Calculated properties

DFT (LDA) run on ordered MoS0.5Se0.5Te [P3m1], neutral Vac(Se) (site 1 of 2), 36-site supercell finished: net μ_spin per cell = 0.023 μ_B, highest spin moment of any atom = 0.007 μ_B
PET-OMat-S+D3(BJ) (machine-learned potential) run on CdI2-type magnesium iodide, neutral Vac(Mg), 27-site supercell, μ_I at the I-rich limit finished: formation energy E_f = 0.46 eV
rev-vdW-DF2 run on Sn2SbS2I3 [Cmc2_1], free-standing 2D crystal, 2-layer stack finished: average electron effective mass = 0.32 m₀
PBEsol+U run on HfZrGe2O8 [P422] (remark: doubtful) finished: directionally averaged hole effective mass (harmonic mean) = 2.384 m₀
DFT-PBEsol run on cementite-type Pd3P(010) surface, 3.7 Å thick finished: work function φ = 4.67 eV
DFT-PBE run on CuAlSnO4 [Imma] finished: lattice constant a = 5.842 Å, length of lattice vector b = 6.352 Å, c lattice constant = 8.661 Å
vdW-DF-cx run on IrTe2 (iridium ditelluride) [Pa-3], (001) surface, 6.5 Å thick finished: near-Fermi-level density of states (DOS, window half-width ≈ 0.2 eV) = 0.979 states/eV per atom
SevenNet-l3i5 (machine-learned potential) run on SrCuSb [P63/mmc], neutral Sb vacancy, 24-atom cell, from the pure elements finished: formation energy E_f = 2.57 eV